r2SCAN meta-GGA gives platinum thallium arsenide (Pt₅TlAs) (P4/mmm, no. 123) a bandwidth of hyperbolic dispersion of 0.00 eV and an average interband dielectric loss factor ε″ over the 800–2500 nm band of 39.

r2SCAN meta-GGA gives the Y-Ru-Ag compound Y₅Ru₄Ag (P4/mmm, no. 123) a L* (CIELAB colour) of 74, a redness (a*) of -3, a b* of 9 and a C*ab of 9.

r²SCAN+rVV10 shifted to the HSE06 gap gives C₅H₅CuN₄ (Pca2₁, no. 29) a RI (long-wavelength limit) of 1.91, an optical dielectric constant of 3.65, a real part of the complex refractive index at 589 nm of 2.02, a static electronic birefringence of 0.262, an optical anisotropy Δn (589 nm) of 0.323 and an Abbe no. of 9.2.

r2SCAN meta-GGA predicts that the W-Al compound WAl₅ (R3̄c, no. 167) has a distance between nearest aluminum atoms of 2.71 angstrom and a first-neighbor distance r(W–Al) of 2.72 angstrom.